First-principles data

- InGaZnO4 in P2/m, vacancy–Zn complex (V_Ga–Zn_Ga), ordered alloy: PBE0 (remark: the host may rearrange around Zn_Ga–v_Ga(0); the host may rearrange around Zn_Ga–v_Ga(-1)) (-/0) charge transition level above the VBM 1.96 eV
- Pb4Zr3TiO12 in Cm, O vacancy (V_O), Wyckoff position 2a (0.2, 0, 0.1): HSE06 hybrid DFT (remark: further charges may be stable; The perfect crystal gains by a distortion that a defect or a carrier set off in another calculation, so it is probably unstable at 0 K, and these numbers are for the undistorted form) (0/2+) charge transition level above the VBM 2.86 eV, (0/2+) charge transition level below the CBM 1.12 eV
- Sr4SeS3 in C2/m, La substituting for Sr (La_Sr), Wyck. 4i, x/a = 0.13, y/b = 0, z/c = 0.38: HSE06 hybrid DFT (0/+) charge transition level above the VBM 3.22 eV, (0/+) charge transition level below the CBM 0.05 eV
- hexagonal GeO2, vacancy–Si complex (V_O–Si_Ge): HSE06 hybrid DFT (remark: Si_Ge–v_O(+2) may not be converged) (0/2+) charge transition level above the VBM 2.96 eV, (0/2+) charge transition level below the CBM 2.51 eV
- Ta2Pd3Se8 in Pbam, Pd vacancy (V_Pd), Wyckoff position 2a (0, 0, 0): r2SCAN with HSE06 band edges (+/2+) charge transition level above the VBM 0.35 eV, (+/2+) charge transition level below the CBM 0.88 eV, (0/+) charge transition level above the VBM 0.56 eV, (0/+) charge transition level below the CBM 0.68 eV, (-/0) charge transition level above the VBM 0.70 eV, (-/0) charge transition level below the CBM 0.54 eV
- M-type LuTaO4, Ti substituting for Ta (Ti_Ta): HSE06 hybrid DFT (remark: further charges may be stable) (-/+) charge transition level above the VBM 0.95 eV, (-/+) charge transition level below the CBM 4.77 eV, (2-/-) charge transition level above the VBM 4.94 eV, (2-/-) charge transition level below the CBM 0.78 eV
- bixbyite In2O3, F–C complex (F_O–C_O): r2SCAN meta-GGA (remark: C_O–F_O(+7) may not be converged; the host may rearrange around C_O–F_O(+5); C_O–F_O(+5) may not be converged) (5+/7+) charge transition level above the VBM 0.12 eV
- SrMg2Sb2 in P-3m1, Sb vacancy: r2SCAN+rVV10 with HSE06 band edges (remark: further charges may be stable) (+/2+) charge transition level above the VBM 0.07 eV, (+/2+) charge transition level below the CBM 1.43 eV, (0/+) charge transition level above the VBM 1.48 eV, (0/+) charge transition level below the CBM 0.02 eV